DFT results

HISS predicts that a V_O–F complex near the Al₂O₃/GaN(0001) interface (1.1 Å deep in a-Al₂O₃ on Ga-face GaN (0001), interface 1) (remark: one site in one model; shallow levels aren't counted; includes a wider rearrangement of the stack; its depth differs with its charge) has a stable charge with the Fermi level at the VBM of GaN of 1 e and a stable charge with the Fermi level at the CBM of GaN of -1 e. r²SCAN predicts that Si on Ga's site with added H near the interface of Al2SiO5 on GaN(0001) (Ga-face GaN(0001)/Al₂SiO₅, interface no. 1, 3.5 Å on the GaN side) (remark: one site in one model; shallow levels aren't counted; the passivant doesn't stay bonded at the defect) has a stable charge with the Fermi level at the VBM of GaN of 2 e and a stable charge with the Fermi level at the CBM of GaN of 0.00 e. TASK predicts that a near-interface V_Al in a pseudomorphic Al₀.₅Ga₀.₅N/GaN(0001) heterostructure (3.5 Å inside Al₀.₅Ga₀.₅N, measured from interface 2 with the N-polar (0001̄) face of GaN, bonded to 4 N) (remark: one site in one model; shallow levels aren't counted) has a stable charge with the Fermi level at the VBM of GaN of 0.00 e and a stable charge with the Fermi level at the CBM of GaN of -3 e. HISS predicts that H_i at the Si₃N₄/GaN interface for both polarities of GaN (within GaN at 2.3 Å from interface 1, formed by its Ga face (0001) and Si₃N₄, bonding changes from 1 N at charge +1 to 2 Ga at charge -1) (remark: one site in one model; shallow levels aren't counted) has a stable charge with the Fermi level at the VBM of GaN of 1 e and a stable charge with the Fermi level at the CBM of GaN of -1 e. HSE06 gives an N dangling bond backed by three Ga, with the N replaced by S, near the SiO₂/polar GaN interfaces (N-face GaN(0001̄)/SiO₂, interface no. 2, 1.1 Å on the GaN side) (remark: one site in one model; shallow levels aren't counted; the carrier is trapped on other atoms nearby) a stable charge with the Fermi level at the VBM of GaN of 1 e and a stable charge with the Fermi level at the CBM of GaN of 0.00 e. r²SCAN predicts that an N vacancy with added 2 H near the interface of pseudomorphic Al0.25Ga0.75N on GaN(0001) (1.6 Å into the GaN from interface 1, the Ga face, (0001), of GaN against Al0.25Ga0.75N) (remark: one site in one model; shallow levels aren't counted; the passivant doesn't stay bonded at the defect; its depth differs with its charge) has a stable charge with the Fermi level at the VBM of GaN of 3 e and a stable charge with the Fermi level at the CBM of GaN of 1 e. HISS predicts that an O vacancy near the interface of HfO2 on GaN(0001) (4.7 Å into the amorphous HfO2 from interface 2, the N face, (000-1), of GaN against HfO2, at a site bonded to 3 Hf) (remark: one site in one model; shallow levels aren't counted; a lower structure may be missing) has a stable charge with the Fermi level at the VBM of GaN of 2 e and a stable charge with the Fermi level at the CBM of GaN of 0.00 e.